formula & symmetry & case & method & remark & result \\
\hline
CsIn3Br4 & Cmmm & on the lattice of TlIn3Br4 & PBEsol & doubtful & mean electronic relative permittivity 5.758; long-wavelength refractive index (mean over directions) 2.400 \\
CsNaCdO2 & C2/m & - & HSE06 & - & volume 19.1 Å³ per atom \\
Cu$_2$O$_4$Si & I-42d & biaxially strained by +0.8% in the (001) plane & PBEsol+DMFT & - & largest lasting moment of a d shell in the paramagnet 0.956 μB; largest instantaneous moment of a d shell 0.981 μB \\
CaCdNH & P63mc & - & GW (G₀W₀@HSE06) & - & calculated smallest direct gap 2.466 eV \\
Ru4Al3In9 & P1 & -1.2% biaxial strain in the (001) plane & BEEF-vdW & - & calculated band gap 0.00 eV \\
In2Al3P2Sb3 & R3m & at 2 GPa & r2SCAN & - & calculated smallest direct gap 0.253 eV \\
MAX-phase CGeV$_2$ & - & - & MS-B86bl & - & density of states within about 0.2 eV of the Fermi level 0.584 states/eV per atom \\
Co$_7$In intermetallic & Fm-3m & at the lattice parameters of Rh$_7$In & r2SCAN & - & mean distance to the nearest neighbour 2.727 Å; mean distance from the Co site to its 12 nearest neighbours 2.727 Å \\
Ti3SO5 & P31m & - & SevenNet-0+D3(BJ) (machine-learned potential) & without LO-TO splitting & highest zone-center phonon 532 cm⁻¹ \\
AuAgZn2 & Fm-3m & on the lattice of ScAgZn2 & r2SCAN-L & - & density of states within about 0.2 eV of the Fermi level 0.248 states/eV per atom; mean Fermi velocity 14.04 10⁵ m/s \\
In5AlN6 & Cmmm & - & HSE06 & - & calculated smallest direct gap 2.301 eV \\
CrB-type ScSi & Cmcm & -2% uniaxial deformation along [010] & GAM & - & density of states within about 0.2 eV of the Fermi level 0.470 states/eV per atom; mean Fermi velocity 4.920 10⁵ m/s; energy relative to the unstrained cell 6.730 meV/atom; uniaxial stress, positive in tension -6.228 GPa \\
C16 Zr2Ni & I4/mcm & +2.25% uniaxial strain along [110] & r2SCAN & without LO-TO splitting & highest zone-center phonon 209 cm⁻¹ \\
Zr$_2$AgCu intermetallic & P4mm & - & r2SCAN & - & density of states within about 0.2 eV of the Fermi level 0.556 states/eV per atom; mean Fermi velocity 4.856 10⁵ m/s; Drude plasma energy (mean over directions) 4.606 eV; Drude plasma energy (in the basal plane) 4.780 eV; Drude plasma energy (along c) 4.236 eV; resistivity times mean free path, ρλ (mean over directions) 12.40 10⁻¹⁶ Ω m² \\
AuPd$_2$Al$_4$ intermetallic & Cmmm & - & WC & - & density of states within about 0.2 eV of the Fermi level 0.282 states/eV per atom \\
hafnium vanadium silicide Hf$_3$VSi$_2$ & Cmmm & - & MS0 & - & volume 16.9 Å³ per atom \\